Simulation summary

According to RPBE//rev-vdW-DF2, atomic O adsorbed on Al/Ni-terminated NiAl(110) precovered with 4.3 CO per nm² (A = 0.94 nm²) (remark: the same calculation in rev-vdW-DF2 missed its lab check on clean surfaces) has a reaction energy of formation from gaseous H2O and gaseous H2 of -0.65 eV and a shift in adsorption energy vs. the clean surface (positive if weaker) of -0.30 eV.